First-principles data

Q: What does CCSD(T)//ωB97X-D3(BJ) give for the gas-phase electron-impact dissociative ionization SnCl₂(OH)₂ + e⁻ → OH⁺ + SnCl₂(OH) + 2e⁻ (remark: not checked against measurements)?
A: The thermochemical threshold energy at 0 K is 16.70 eV.

Task: estimate the B2GP-PLYP-D3(BJ)//ωB97X-D3(BJ) result for the gas-phase DEA reaction TaOF₃ + e⁻ → TaOF₂⁻ + F (remark: not checked against measurements).
Answer: thermochemical threshold energy at 0 K 4.74 eV

Q: What does PBE0-D3(BJ)//ωB97X-D3(BJ) give for the gas-phase dissociative electron attachment e⁻ + NHiPr → (CH3)2CNH + H⁻ (parent molecule: isopropylaminyl radical) (remark: not checked against measurements)?
A: The thermochemical threshold energy at 0 K is 0.46 eV.

Q: What does PBE0-D3(BJ)//ωB97X-D3(BJ) give for the O⁻ + RuOBr⁺ ion-pair channel of gas-phase RuO₂Br under electron impact (remark: not checked against measurements; a ground state's spin is unsure)?
A: The thermochemical threshold energy at 0 K is 12.50 eV.

Q: What does B2GP-PLYP-D3(BJ)//ωB97X-D3(BJ) give for the gas-phase dissociative ionization e⁻ + TaCl4(OEt) → TaCl4 + OEt⁺ (rearranged) + 2 e⁻ (remark: not checked against measurements)?
A: The thermochemical threshold energy at 0 K is 10.58 eV.

Task: estimate the r2SCAN-D4//ωB97X-D3(BJ) result for the gas-phase dissociative ionization e⁻ + MoO2(Me-amd)2 → MoO2(Me-amd)⁺ + Me-amd + 2 e⁻ (Me-amd: N,N'-dimethylacetamidinato) (remark: not checked against measurements).
Answer: thermochemical threshold energy at 0 K 9.95 eV

Task: estimate the ωB97M-V//ωB97X-D3(BJ) result for electron-impact dissociative attachment of CHCl₂I gas forming CHCl₂ and I⁻ (remark: not checked against measurements).
Answer: thermochemical threshold energy at 0 K -1.13 eV

Q: What does ωB97M-V//ωB97X-D3(BJ) give for the gas-phase dissociative electron attachment e⁻ + GeCl2(NEtMe) → GeCl2⁻ + NEtMe (remark: not checked against measurements)?
A: The thermochemical threshold energy at 0 K is -0.30 eV.

Task: estimate the CCSD(T)//ωB97X-D3(BJ) result for electron-impact dissociative attachment of Si₃H₈ gas forming SiH(SiH₃)₂ and H⁻ (remark: not checked against measurements).
Answer: thermochemical threshold energy at 0 K 2.95 eV

Q: What does r2SCAN-D4//ωB97X-D3(BJ) give for the gas-phase dissociative electron attachment e⁻ + SiBr(NMe2) → Si(NMe2)⁻ + Br (remark: not checked against measurements; a ground state's spin is unsure)?
A: The thermochemical threshold energy at 0 K is 3.51 eV.

Q: What does r2SCAN-D4//ωB97X-D3(BJ) give for the gas-phase dissociative ionization e⁻ + InEt → In⁺ + C2H5 + 2 e⁻ (remark: not checked against measurements)?
A: The thermochemical threshold energy at 0 K is 7.63 eV.

Q: What does PBE0-D3(BJ)//ωB97X-D3(BJ) give for the gas-phase dissociative electron attachment e⁻ + AlHMeCl → AlHCl⁻ + CH3 (remark: not checked against measurements)?
A: The thermochemical threshold energy at 0 K is 1.89 eV.

Q: What does B2GP-PLYP-D3(BJ)//ωB97X-D3(BJ) give for the Cl⁻ + YCl₂(PH₃)⁺ ion-pair channel of gas-phase YCl₃(PH₃) under electron impact (remark: not checked against measurements)?
A: The thermochemical threshold energy at 0 K is 7.80 eV.

Q: What does r2SCAN-D4//ωB97X-D3(BJ) give for the gas-phase dissociative ionization e⁻ + Si(OMe)2(OtBu) → Si(OMe)(OtBu) + OCH3⁺ (rearranged) + 2 e⁻ (remark: not checked against measurements)?
A: The thermochemical threshold energy at 0 K is 10.37 eV.

Task: estimate the ωB97M-V//ωB97X-D3(BJ) result for the gas-phase dissociative ionization e⁻ + CrO2Me2 → Cr(O)Me2 + O⁺ + 2 e⁻ (remark: not checked against measurements; unsure, as CCSD(T) disagrees; the double hybrid and the other functionals disagree).
Answer: thermochemical threshold energy at 0 K 18.40 eV

Q: What does ωB97M-V//ωB97X-D3(BJ) give for the gas-phase dissociative ionization e⁻ + BOBr → BO + Br⁺ + 2 e⁻ (remark: not checked against measurements)?
A: The thermochemical threshold energy at 0 K is 16.13 eV.